Q: What does HSE give for a substitutional B atom neighboring a substitutional P atom in Ge (at the experimental lattice parameters, charge state 0, C_3v symmetry)?
A: The B–P bond length at the defect (64-site supercell, single k-point) is 2.074 Å.